{"compound": "HgCd₃S₄", "space_group": "Amm2", "system": "ε_biax = -1.5% in the (010) plane", "method": "DD-PBE0", "calculated band gap [eV]": 1.64}
{"compound": "Zn₂Hg₃Se₂Te₃", "space_group": "Imm2", "method": "PBEsol", "average volume per atom [Å3/atom]": 29.4}